Computed values

TM run on Hf3ScGe4Sb4 (I4mm) (remark: doubtful: it includes the strain energy of another functional's geometry) finished: enthalpy of formation = -0.62 eV atom⁻¹